First-principles data

amorphous SiO2 with 4.1 OH per nm², isopropanol adsorbed, 1.45 nm² cell by transition-state theory on HSE06-D3(BJ)//r2SCAN+rVV10 (remark: not checked against measurements; one patch of a glass that a learned potential made; the slab has a lower form) -> Arrhenius activation energy of molecular desorption (250 °C) 1.01 eV, log10 of the rate constant of molecular desorption in s⁻¹ (150 °C) 5.2, log10 of the rate constant of molecular desorption in s⁻¹ (250 °C) 7.5, log10 of the rate constant of molecular desorption in s⁻¹ (350 °C) 9.1, log10 of the rate constant of molecular desorption in s⁻¹ (450 °C) 10.2
pristine W(110), bis(ethylcyclopentadienyl)ruthenium adsorbed on a full inhibitor layer of aniline (bound by aniline → C6H6N* + ½ H2; 2.0 per nm²), less one molecule per cell,, slab cell with a surface area of 1.48 nm² by transition-state theory on r2SCAN+rVV10 (remark: not checked against measurements; with estimated vibrations) -> Arrhenius activation energy of molecular desorption (250 °C) 3.60 eV, log10 of the prefactor of molecular desorption in s⁻¹ (250 °C) 18.7, log10 of the rate constant of molecular desorption in s⁻¹ (150 °C) -24.2, log10 of the rate constant of molecular desorption in s⁻¹ (250 °C) -16.0, log10 of the rate constant of molecular desorption in s⁻¹ (350 °C) -10.5